| Crystal | Symmetry | Functional | Result |
|---|---|---|---|
| AlGa$_4$N$_4$P | No. 8 | DFT-r2SCAN | mean nearest-neighbour (NN) distance of aluminum for a coordination number of 2 1.910 Å; mean nearest-neighbour (NN) distance of gallium for a coordination number of 2 1.976 Å |
| AgAlSTe | Cc | DFT-r2SCAN | mean nearest-neighbour (NN) distance of aluminum for a coordination number of 2 2.282 Å |